CsCl-type DyZn / r2SCAN / lightness in the CIE L*a*b* color space 77 / a* 1 / CIELAB b* (+ yellow, − blue) 2 / C* (CIELAB color) 2
HfTi<sub>2</sub>AuC [P4/mmm] / r2SCAN / lightness in the CIE L*a*b* color space 76 / a* 1 / CIELAB b* (+ yellow, − blue) -3 / C* (CIELAB color) 3
TbGa<sub>3</sub> [Pm-3m] / r2SCAN / lightness in the CIE L*a*b* color space 87 / a* -2 / CIELAB b* (+ yellow, − blue) -1 / C* (CIELAB color) 2
CaMo<sub>2</sub>Ge<sub>2</sub>C [P4/mmm] / r2SCAN / lightness in the CIE L*a*b* color space 77 / a* -2 / CIELAB b* (+ yellow, − blue) 8 / C* (CIELAB color) 8
Sr<sub>2</sub>Rh<sub>3</sub>AuBi<sub>4</sub> [P-4m2] / r2SCAN+rVV10 / lightness in the CIE L*a*b* color space 75 / a* -2 / CIELAB b* (+ yellow, − blue) 19 / C* (CIELAB color) 20
AgSb [Cmcm] / r2SCAN+rVV10 / lightness in the CIE L*a*b* color space 87 / a* 0.00 / CIELAB b* (+ yellow, − blue) 4 / C* (CIELAB color) 4
Fe<sub>7</sub>GaN<sub>2</sub> [Fm-3m] / r2SCAN / lightness in the CIE L*a*b* color space 75 / a* -3 / CIELAB b* (+ yellow, − blue) 2 / C* (CIELAB color) 4
AuTaS<sub>2</sub> [P-6m2] / r2SCAN / lightness in the CIE L*a*b* color space 72 / a* -7 / CIELAB b* (+ yellow, − blue) 16 / C* (CIELAB color) 18